Computed values

At the LC-ωPBE-D3(BJ)/SMD//B3LYP-D4 with no outer waters and a literature proton hydration energy level, the aqueous acid–base equilibrium [Pd(OH)$_{4}$(H$_{2}$O)$_{2}$] ⇌ H⁺ + [Pd(OH)$_{5}$(H$_{2}$O)]⁻ (remark: the same calculation in ωB97M-V/SMD missed its lab check; the method's mean absolute error on like measurements is 4.1 log units) shows a dissociation constant (pKa, 25 °C) of 7.5.
According to HSE06 on r2SCAN geometries, an O atom (bonded to 3 In and 1 Ga; to 2 In and 1 Ga without the defect; 2.76 Å from the defect) at interstitial H (charge -1; as H on metal; nearest metals In at 1.9 Å, In at 2.0 Å, Ga at 3.2 Å, Ga at 3.3 Å and In at 3.3 Å) in amorphous In-Ga-Zn oxide (In:Ga:Zn = 2:1:1) (remark: such values missed their lab check; a learned potential made the glass; usually not the lowest form at this charge) has a ¹⁷O QCC (C_Q) of 3.16 MHz.
According to DFT (LDA), monoclinic P21/c Hf$_{0.5}$Zr$_{0.5}$O$_{2}$ doped with 6.25% Sn on the cation sites (zero pressure, one Hf$_{15}$Zr$_{15}$Sn$_{2}$O$_{64}$ SQS) (remark: not checked against measurements) has a shortest axis of the pseudocubic unit cell of 5.067 Å, a middle pseudocubic lattice parameter of 5.157 Å and a longest edge of the pseudocubic cell of 5.234 Å.
At the DFT-PBEsol level, polar orthorhombic (Pca21) HfO$_{2}$ with Ba on 3.12% of the cation sites and compensating vacancies on 1.56% of the O sites ((001)-oriented film, ε = -1% (biaxial), one Hf$_{31}$BaO$_{63}$ special quasirandom structure, monodomain, x1 along the long cell axis, x3 along P referenced to fluorite) (remark: not checked against measurements) shows an e$_{33}$ of -1.09 C/m2, an e$_{31}$ of -1.16 C/m2, an e$_{32}$ of -1.53 C/m2, an e$_{15}$ of -0.13 C/m2 and an e$_{24}$ of 0.66 C/m2.